Simulation summary

Si dangling bond (backed by three O) with added OH near the interface of SiO2 on Si0.75Ge0.25(110) strained to Si, d_int = 4.3 Å (in a-SiO2, from interface #2) | HSE06 (remark: one site in one model; the site was built around H, so may be tight; a lower structure may be missing; not checked against measurements) | binding energy (positive if bound) relative to a free OH radical (charge 0 before and after): 5.94 eV | binding energy (positive if bound) relative to a free OH radical (Fermi level at the VBM of Si0.75Ge0.25): 5.37 eV | binding energy (positive if bound) relative to a free OH radical (Fermi level at mid-gap of Si0.75Ge0.25): 5.82 eV | binding energy (positive if bound) relative to a free OH radical (Fermi level at the CBM of Si0.75Ge0.25): 5.94 eV
a Si dangling bond (backed by two Ge and one O) with added OH near the interface of HfO2/SiO2 on Si0.75Ge0.25(001) strained to Si, 0.4 Å into the Si0.75Ge0.25 from interface 4, the lower (001) face of Si0.75Ge0.25 against SiO2 | HSE06 (remark: one site in one model; the site was built around H, so may be tight; a lower structure may be missing; not checked against measurements) | binding energy (positive if bound) relative to a free OH radical (charge 0 before and after): 5.20 eV | binding energy (positive if bound) relative to a free OH radical (Fermi level at the VBM of Si0.75Ge0.25): 5.20 eV | binding energy (positive if bound) relative to a free OH radical (Fermi level at mid-gap of Si0.75Ge0.25): 5.20 eV | binding energy (positive if bound) relative to a free OH radical (Fermi level at the CBM of Si0.75Ge0.25): 4.98 eV